DFT results

* HoTaC2 (R-3m), wavelength: 633, thickness: 10: PBEsol yellowness b* 5, chroma C* 5, share of sunlight that a flat surface absorbs 48 %, transmittance of daylight through a film 10 nm thick 26 %, width of the hyperbolic range of photon energy 0.00 eV, contrast of the reflectance between polarisations at 633 nm 3 points
* Ba2GeP2 (P21/c, #14): r2SCAN+rVV10 volume 29.4 Å³ per atom
* Fe3Co7 (C2/m, #12): r2SCAN+rVV10 largest atomic moment 3.00 μB, magnetisation 2.30 T, size of the spin polarisation at Fermi level 62 %, lead of parallel spins over the best other order 162 meV per magnetic atom [measured: Fe3Co7 (Im-3m): saturation magnetisation 1.933 T (298 K)]
* La3In4Ge (I4/mcm): r2SCAN with the coupling to phonons Sommerfeld coefficient γ in r2SCAN, with any correction for spin-orbit coupling 23.67 mJ/(mol K²)